Calculated properties

Q: What does G0W0@ωB97X-D3(BJ)//ωB97X-D3(BJ) give for gaseous Ir(OH)2 (name: dihydroxoiridium) (remark: not checked against measurements; a ground state's spin is unsure; spin-contaminated)?
A: The binding energy of occupied level 1, counted from the highest, with levels of like energy grouped is 9.0 eV, the binding energy of occupied level 2, counted from the highest, with levels of like energy grouped is 9.2 eV, the binding energy of occupied level 3, counted from the highest, with levels of like energy grouped is 9.3 eV, the binding energy of occupied level 4, counted from the highest, with levels of like energy grouped is 9.5 eV, the binding energy of occupied level 5, counted from the highest, with levels of like energy grouped is 9.8 eV and the binding energy of occupied level 6, counted from the highest, with levels of like energy grouped is 12.5 eV.

Q: What does G0W0@ωB97X-D3(BJ)//ωB97X-D3(BJ) give for gaseous GeCl3(OCH2CF3) (name: trichloro(2,2,2-trifluoroethoxy)germane)?
A: The binding energy of occupied level 1, counted from the highest, with levels of like energy grouped is 11.9 eV, the binding energy of occupied level 2, counted from the highest, with levels of like energy grouped is 12.2 eV, the binding energy of occupied level 3, counted from the highest, with levels of like energy grouped is 12.5 eV, the binding energy of occupied level 4, counted from the highest, with levels of like energy grouped is 12.5 eV, the binding energy of occupied level 5, counted from the highest, with levels of like energy grouped is 12.6 eV and the binding energy of occupied level 6, counted from the highest, with levels of like energy grouped is 13.0 eV.

Task: estimate the G0W0@ωB97X-D3(BJ)//ωB97X-D3(BJ) result for gaseous ScEtCl2 (name: dichloro(ethyl)scandium) (remark: not checked against measurements).
Answer: binding energy of occupied level 1, counted from the highest, with levels of like energy grouped 9.5 eV, binding energy of occupied level 2, counted from the highest, with levels of like energy grouped 11.5 eV, binding energy of occupied level 3, counted from the highest, with levels of like energy grouped 11.7 eV, binding energy of occupied level 4, counted from the highest, with levels of like energy grouped 12.1 eV, binding energy of occupied level 5, counted from the highest, with levels of like energy grouped 12.7 eV and binding energy of occupied level 6, counted from the highest, with levels of like energy grouped 13.4 eV

Task: estimate the G0W0@ωB97X-D3(BJ)//ωB97X-D3(BJ) result for gaseous Bi(vinyl)2 (name: divinylbismuth) (remark: not checked against measurements).
Answer: binding energy of occupied level 1, counted from the highest, with levels of like energy grouped 7.2 eV, binding energy of occupied level 2, counted from the highest, with levels of like energy grouped 9.4 eV, binding energy of occupied level 3, counted from the highest, with levels of like energy grouped 9.6 eV, binding energy of occupied level 4, counted from the highest, with levels of like energy grouped 10.0 eV, binding energy of occupied level 5, counted from the highest, with levels of like energy grouped 10.4 eV and binding energy of occupied level 6, counted from the highest, with levels of like energy grouped 10.8 eV

Q: What does G0W0@ωB97X-D3(BJ)//ωB97X-D3(BJ) give for gaseous Rh(CO)(NO) (name: carbonyl(nitrosyl)rhodium) (remark: not checked against measurements)?
A: The binding energy of occupied level 1, counted from the highest, with levels of like energy grouped is 8.5 eV, the binding energy of occupied level 2, counted from the highest, with levels of like energy grouped is 8.8 eV, the binding energy of occupied level 3, counted from the highest, with levels of like energy grouped is 9.2 eV, the binding energy of occupied level 4, counted from the highest, with levels of like energy grouped is 9.9 eV, the binding energy of occupied level 5, counted from the highest, with levels of like energy grouped is 15.7 eV and the binding energy of occupied level 6, counted from the highest, with levels of like energy grouped is 16.6 eV.

Q: What does G0W0@ωB97X-D3(BJ)//ωB97X-D3(BJ) give for gaseous Ta(NtBu)Br3 (name: tribromo(tert-butylimido)tantalum) (remark: not checked against measurements)?
A: The binding energy of occupied level 1, counted from the highest, with levels of like energy grouped is 9.7 eV, the binding energy of occupied level 2, counted from the highest, with levels of like energy grouped is 10.7 eV, the binding energy of occupied level 3, counted from the highest, with levels of like energy grouped is 11.3 eV, the binding energy of occupied level 4, counted from the highest, with levels of like energy grouped is 11.4 eV, the binding energy of occupied level 5, counted from the highest, with levels of like energy grouped is 11.8 eV and the binding energy of occupied level 6, counted from the highest, with levels of like energy grouped is 12.5 eV.

Task: estimate the G0W0@ωB97X-D3(BJ)//ωB97X-D3(BJ) result for gaseous FeCpH (name: (cyclopentadienyl)hydridoiron) (remark: not checked against measurements).
Answer: binding energy of occupied level 1, counted from the highest, with levels of like energy grouped 8.3 eV, binding energy of occupied level 2, counted from the highest, with levels of like energy grouped 8.6 eV, binding energy of occupied level 3, counted from the highest, with levels of like energy grouped 9.4 eV, binding energy of occupied level 4, counted from the highest, with levels of like energy grouped 9.7 eV, binding energy of occupied level 5, counted from the highest, with levels of like energy grouped 10.3 eV and binding energy of occupied level 6, counted from the highest, with levels of like energy grouped 11.0 eV

Q: What does G0W0@ωB97X-D3(BJ)//ωB97X-D3(BJ) give for gaseous TiCp(NH2)3 (name: triamido(cyclopentadienyl)titanium) (remark: not checked against measurements)?
A: The binding energy of occupied level 1, counted from the highest, with levels of like energy grouped is 8.5 eV, the binding energy of occupied level 2, counted from the highest, with levels of like energy grouped is 9.0 eV, the binding energy of occupied level 3, counted from the highest, with levels of like energy grouped is 9.4 eV, the binding energy of occupied level 4, counted from the highest, with levels of like energy grouped is 9.6 eV, the binding energy of occupied level 5, counted from the highest, with levels of like energy grouped is 12.0 eV and the binding energy of occupied level 6, counted from the highest, with levels of like energy grouped is 12.1 eV.

Task: estimate the G0W0@ωB97X-D3(BJ)//ωB97X-D3(BJ) result for gaseous W(OMe) (name: methoxotungsten) (remark: not checked against measurements; a ground state's spin is unsure).
Answer: binding energy of occupied level 1, counted from the highest, with levels of like energy grouped 6.6 eV, binding energy of occupied level 2, counted from the highest, with levels of like energy grouped 7.9 eV, binding energy of occupied level 3, counted from the highest, with levels of like energy grouped 8.1 eV, binding energy of occupied level 4, counted from the highest, with levels of like energy grouped 8.1 eV, binding energy of occupied level 5, counted from the highest, with levels of like energy grouped 12.0 eV and binding energy of occupied level 6, counted from the highest, with levels of like energy grouped 12.4 eV

Task: estimate the G0W0@ωB97X-D3(BJ)//ωB97X-D3(BJ) result for gaseous IF6 (name: iodine hexafluoride) (remark: not checked against measurements).
Answer: binding energy of occupied level 1, counted from the highest, with levels of like energy grouped 11.0 eV, binding energy of occupied level 2, counted from the highest, with levels of like energy grouped 15.9 eV, binding energy of occupied level 3, counted from the highest, with levels of like energy grouped 16.5 eV, binding energy of occupied level 4, counted from the highest, with levels of like energy grouped 16.8 eV, binding energy of occupied level 5, counted from the highest, with levels of like energy grouped 17.5 eV and binding energy of occupied level 6, counted from the highest, with levels of like energy grouped 17.6 eV

Task: estimate the G0W0@ωB97X-D3(BJ)//ωB97X-D3(BJ) result for gaseous MoCl3(NCMe) (name: (acetonitrile)trichloromolybdenum) (remark: not checked against measurements).
Answer: binding energy of occupied level 1, counted from the highest, with levels of like energy grouped 8.0 eV, binding energy of occupied level 2, counted from the highest, with levels of like energy grouped 8.3 eV, binding energy of occupied level 3, counted from the highest, with levels of like energy grouped 8.7 eV, binding energy of occupied level 4, counted from the highest, with levels of like energy grouped 10.7 eV, binding energy of occupied level 5, counted from the highest, with levels of like energy grouped 11.1 eV and binding energy of occupied level 6, counted from the highest, with levels of like energy grouped 11.4 eV

Q: What does G0W0@ωB97X-D3(BJ)//ωB97X-D3(BJ) give for gaseous Ag(PF3) (name: (trifluorophosphine)silver) (remark: not checked against measurements)?
A: The binding energy of occupied level 1, counted from the highest, with levels of like energy grouped is 6.8 eV, the binding energy of occupied level 2, counted from the highest, with levels of like energy grouped is 11.2 eV, the binding energy of occupied level 3, counted from the highest, with levels of like energy grouped is 11.5 eV, the binding energy of occupied level 4, counted from the highest, with levels of like energy grouped is 12.2 eV, the binding energy of occupied level 5, counted from the highest, with levels of like energy grouped is 13.3 eV and the binding energy of occupied level 6, counted from the highest, with levels of like energy grouped is 15.9 eV.